DFT results

RhPS [P213] was studied in r²SCAN, where its mean electron effective mass equals 1.51 electron masses.